Computed values

the reaction IrCp(CO)2(g) + 23/4 O2(g) → Ir(s) + 5 CO2(g) + 2 CO(g) + H2(g) + 3/2 H2O(g) by ωB97M-V with measured sublimation enthalpies (remark: this method missed its lab check) -> 298 K reaction enthalpy -24.21 eV
reaction TiBr4(g) + 7/3 Al(CH3)2Cl(g) + 7/2 H2(g) → TiAl(s) + 4/3 AlBr3(g) + 14/3 CH4(g) + 7/3 HCl(g) by ωB97M(2) with measured sublimation enthalpies and rev-vdW-DF2's formation energy of the solid (remark: the same calculation in ωB97M-V missed its lab check) -> 298 K reaction enthalpy -0.49 eV
reaction Ru(cod)(CO)3(g) + 19/2 O2(g) → Ru(s) + 11 CO2(g) + 6 H2(g), cod: 1,5-cyclooctadiene by CCSD(T) with measured sublimation enthalpies -> 298 K reaction enthalpy -41.00 eV
reaction Co(CH2CHCH2)(CO)3(g) + Si2H6(g) → CoSi2(s) + CH3CHCH2(g) + 3 CO(g) + 5/2 H2(g) by ωB97M(2) with measured sublimation enthalpies and rev-vdW-DF2's formation energy of the solid (remark: the same calculation in ωB97M-V missed its lab check) -> 298 K reaction enthalpy 1.34 eV
reaction Ni(acac)2(g) + 2 SiH3CH3(g) → NiSi2(s) + 2 CH3C(O)CHCCH2(g) + 2 HCHO(g) + 5 H2(g), acac: acetylacetonate by ωB97M-V with measured sublimation enthalpies and rev-vdW-DF2's formation energy of the solid (remark: this method missed its lab check) -> 298 K reaction enthalpy 5.60 eV
reaction Rh(C2H4)2(acac)(g) + 19/4 O2(g) → Rh(s) + 2 C2H4(g) + 3 CO2(g) + 2 CO(g) + 7/2 H2O(g), acac: acetylacetonate by ωB97M(2) with measured sublimation enthalpies (remark: the same calculation in ωB97M-V missed its lab check) -> 298 K reaction enthalpy -18.97 eV
reaction Ti(N(CH3)2)3Cp(g) + 3/2 [AlI3]2(g) + 11/2 H2(g) → Al3Ti(s) + 3 CH3NCH2(g) + 5/2 C2H4(g) + 9 HI(g) by ωB97M(2) with measured sublimation enthalpies and rev-vdW-DF2's formation energy of the solid (remark: the same calculation in ωB97M-V missed its lab check) -> 298 K reaction enthalpy 14.02 eV
reaction of gaseous MoI4 with 6 SiH2I2(g) to give solid MoSi2, 4 SiI4(g) and 6 H2(g) by ωB97M-V with measured sublimation enthalpies and rev-vdW-DF2's formation energy of the solid (remark: this method missed its lab check) -> 298 K reaction enthalpy -4.38 eV
Mo(CH2CHCHCH2)3 (g) + 12 H2O2 (g) = Mo (s) + 12 CO2 (g) + 21 H2 (g) by CCSD(T) with measured sublimation enthalpies -> 298 K reaction enthalpy -35.42 eV
reaction Rh(CH2CHCH2)(CO)2(g) + AlI3(g) + 1/2 H2(g) → RhAl(s) + CH3CHCH2(g) + 2 CO(g) + 3/2 I2(g) by ωB97M(2) with measured sublimation enthalpies and rev-vdW-DF2's formation energy of the solid (remark: the same calculation in ωB97M-V missed its lab check) -> 298 K reaction enthalpy 1.21 eV
reaction Ru(Me-amd)2(CO)2(g) + 1/2 Si2H6(g) → RuSi(s) + 2 CH3NCCH2(g) + 2 HCN(g) + 2 CO(g) + 9/2 H2(g), Me-amd: N,N'-dimethylacetamidinate by CCSD(T) with measured sublimation enthalpies and rev-vdW-DF2's formation energy of the solid -> 298 K reaction enthalpy 5.52 eV
the reaction 1/2 [RhCl(PF3)2]2(g) + 3/2 SiH2Cl2(g) → RhSi(s) + 2 PF3(g) + 1/2 SiCl2(g) + 3 HCl(g) by ωB97M-V with measured sublimation enthalpies and rev-vdW-DF2's formation energy of the solid (remark: this method missed its lab check) -> 298 K reaction enthalpy 1.15 eV
the reaction Ru(acac)2(CO)2(g) + 8 AlH3(N(CH3)3)(g) → RuAl6(s) + 2 AlH2(acac)(g) + 8 N(CH3)3(g) + 2 CO(g) + 10 H2(g), acac: acetylacetonate by CCSD(T) with measured sublimation enthalpies and rev-vdW-DF2's formation energy of the solid -> 298 K reaction enthalpy -2.75 eV
reaction CoCp2(g) + AlH(CH3)2(g) → CoAl(s) + 4 CH3CCH(g) + 1/2 H2(g) by ωB97M-V with measured sublimation enthalpies and rev-vdW-DF2's formation energy of the solid (remark: this method missed its lab check) -> 298 K reaction enthalpy 3.20 eV
formation of Ru2Si3(s) + 6 SiHCl3(g) + 10 CO(g) + 6 H2(g) from 2 Ru(CO)5(g) + 9 SiH2Cl2(g) by ωB97M-V with measured sublimation enthalpies and rev-vdW-DF2's formation energy of the solid (remark: this method missed its lab check) -> 298 K reaction enthalpy -0.89 eV
reaction 2 [AlI3]2(g) + 1/2 [ScI3]2(g) + 6 H2(g) → Al3Sc(s) + AlI3(g) + 12 HI(g) by ωB97M-V with measured sublimation enthalpies and rev-vdW-DF2's formation energy of the solid (remark: this method missed its lab check) -> 298 K reaction enthalpy 13.28 eV